Calculated properties

Crystal, Case, Method, Band gap of the r2SCAN run from which G0W0 starts [eV]
T′-phase lanthanum cuprate, start: r²SCAN, DFT (r²SCAN), 0.38